crystal	space group	method	remark	energy of mixing from InSb and AlSb in the F-43m structure [meV/atom]
Al1 In3 Sb4	P-43m, #215	WC	doubtful: it includes the strain energy of another functional's geometry	6.415
Al3 In1 Sb4	P-43m, #215	r²SCAN	-	6.962